Computed values

* amorphous SiO₂ with 4.1 OH/nm², Mo(CO)6 adsorbed on a full inhibitor layer of HCOOH (bound by HCOOH + OH* → CHO2* + H2O; 4.1 per nm²), less one molecule per cell,, 1.45 nm² surface unit cell: transition-state theory on ωB97M-V//r2SCAN+rVV10 (remark: not checked against measurements; one patch of a glass that a learned potential made; the slab has a lower form; with estimated vibrations) activation energy of non-dissociative desorption at 250 °C (Arrhenius) 0.84 eV, base-10 logarithm of the rate constant for desorption of the intact molecule in s⁻¹ at 150 °C 6.4, base-10 logarithm of the rate constant for desorption of the intact molecule in s⁻¹ at 250 °C 8.3, base-10 logarithm of the rate constant for desorption of the intact molecule in s⁻¹ at 350 °C 9.6
* clean (110) facet of Mo, H2O adsorbed on a full inhibitor layer of (dimethylamino)trimethylsilane (bound by SiMe3(NMe2) → SiC5H14N* + ½ H2; 2.0 per nm²), 1.54 nm² surface unit cell: transition-state theory on r2SCAN+rVV10 (remark: this method missed its lab check on layers' densities and losses; includes a rearrangement of the surface) activation energy of non-dissociative desorption at 250 °C (Arrhenius) 0.32 eV, log10(A_des / s⁻¹) for molecular desorption at 250 °C 15.6, base-10 logarithm of the rate constant for desorption of the intact molecule in s⁻¹ at 150 °C 11.8, base-10 logarithm of the rate constant for desorption of the intact molecule in s⁻¹ at 250 °C 12.5, base-10 logarithm of the rate constant for desorption of the intact molecule in s⁻¹ at 350 °C 13.0
* bare W(110), tricarbonyl(trimethylenemethane)ruthenium adsorbed on a full inhibitor layer of aniline (bound by aniline → C6H6N* + ½ H2; 2.0 per nm²), less one molecule per cell,, 1.48 nm² cell: transition-state theory on rev-vdW-DF2//r2SCAN+rVV10 (remark: not checked against measurements; the adsorbed molecule has taken so much charge that it has all but reacted; with estimated vibrations) activation energy of non-dissociative desorption at 250 °C (Arrhenius) 5.69 eV, base-10 logarithm of the rate constant for desorption of the intact molecule in s⁻¹ at 150 °C -47.5, base-10 logarithm of the rate constant for desorption of the intact molecule in s⁻¹ at 250 °C -34.5, base-10 logarithm of the rate constant for desorption of the intact molecule in s⁻¹ at 350 °C -25.7
* clean (111) facet of Cu, methanesulfonic acid adsorbed, 0.88 nm² surface unit cell: transition-state theory on rev-vdW-DF2//r2SCAN+rVV10 (remark: this method missed its lab check on desorption) activation energy of non-dissociative desorption at 250 °C (Arrhenius) 0.43 eV, base-10 logarithm of the rate constant for desorption of the intact molecule in s⁻¹ at 150 °C 11.4, base-10 logarithm of the rate constant for desorption of the intact molecule in s⁻¹ at 250 °C 12.4, base-10 logarithm of the rate constant for desorption of the intact molecule in s⁻¹ at 350 °C 13.1
* amorphous HfO₂ with 6.7 OH/nm², (cyclopentadienyl)trimethoxohafnium adsorbed on a full inhibitor layer of bis(dimethylamino)dimethylsilane (bound by SiMe2(NMe2)2 + H* → SiC4H12N* + C2H7N; 1.7 per nm²), 1.19 nm² surface unit cell: transition-state theory on optB88-vdW//r2SCAN+rVV10 (remark: not checked against measurements; one patch of a glass that a learned potential made; with estimated vibrations) activation energy of non-dissociative desorption at 250 °C (Arrhenius) 0.91 eV, base-10 logarithm of the rate constant for desorption of the intact molecule in s⁻¹ at 150 °C 7.5, base-10 logarithm of the rate constant for desorption of the intact molecule in s⁻¹ at 250 °C 9.6, base-10 logarithm of the rate constant for desorption of the intact molecule in s⁻¹ at 350 °C 11.0
* clean (0001) facet of Ru, tetraisopropoxohafnium adsorbed on a full inhibitor layer of butanethiol (bound by BuSH → C4H9S* + ½ H2; 5.7 per nm²), 1.57 nm² surface unit cell: transition-state theory on r2SCAN+rVV10 (remark: not checked against measurements; with estimated vibrations) activation energy of non-dissociative desorption at 250 °C (Arrhenius) 0.74 eV, log10(A_des / s⁻¹) for molecular desorption at 250 °C 19.9, base-10 logarithm of the rate constant for desorption of the intact molecule in s⁻¹ at 150 °C 11.1, base-10 logarithm of the rate constant for desorption of the intact molecule in s⁻¹ at 250 °C 12.8
* amorphous Si3N4 with 4.3 NH2 and 4.3 NH per nm², FC6H4NH2 adsorbed, 1.16 nm² cell: transition-state theory on rev-vdW-DF2//r2SCAN+rVV10 (remark: not checked against measurements; one patch of a glass that a learned potential made; the reference surface relaxed to a lower form; the slab has a lower form) activation energy of non-dissociative desorption at 250 °C (Arrhenius) 0.73 eV, base-10 logarithm of the rate constant for desorption of the intact molecule in s⁻¹ at 150 °C 8.9, base-10 logarithm of the rate constant for desorption of the intact molecule in s⁻¹ at 250 °C 10.5, base-10 logarithm of the rate constant for desorption of the intact molecule in s⁻¹ at 350 °C 11.7, base-10 logarithm of the rate constant for desorption of the intact molecule in s⁻¹ at 450 °C 12.4
* amorphous Al2O3 with 7.2 OH per nm², tricarbonyl(trimethylenemethane)ruthenium adsorbed on a full inhibitor layer of ethanol (bound by EtOH + OH* → C2H5O* + H2O; 5.4 per nm²), less one molecule per cell,, 1.11 nm² cell: transition-state theory on HSE06-D3(BJ)//r2SCAN+rVV10 (remark: not checked against measurements; one patch of a glass that a learned potential made; the slab has a lower form; with estimated vibrations) activation energy of non-dissociative desorption at 250 °C (Arrhenius) 0.77 eV, base-10 logarithm of the rate constant for desorption of the intact molecule in s⁻¹ at 150 °C 9.5, base-10 logarithm of the rate constant for desorption of the intact molecule in s⁻¹ at 250 °C 11.3, base-10 logarithm of the rate constant for desorption of the intact molecule in s⁻¹ at 350 °C 12.4
* O-covered TiN(111) (1 ML O in the sites the next N layer would occupy), 1/3 of the O carrying H, MoCl5 adsorbed on a full inhibitor layer of trimethoxy(propyl)silane (bound by Si(nPr)(OMe)3 + H* → SiC5H13O2* + CH4O; 1.8 per nm²), 1.62 nm² surface unit cell: transition-state theory on optB88-vdW//r2SCAN+rVV10 (remark: not checked against measurements; each molecule is taken to wait as the bound ion; the adsorbed precursor is ionized, so this holds only at about one per cell; with estimated vibrations) activation energy of non-dissociative desorption at 400 °C (Arrhenius) 1.69 eV, base-10 logarithm of the rate constant for desorption of the intact molecule in s⁻¹ at 250 °C 0.5, base-10 logarithm of the rate constant for desorption of the intact molecule in s⁻¹ at 400 °C 4.2, base-10 logarithm of the rate constant for desorption of the intact molecule in s⁻¹ at 550 °C 6.5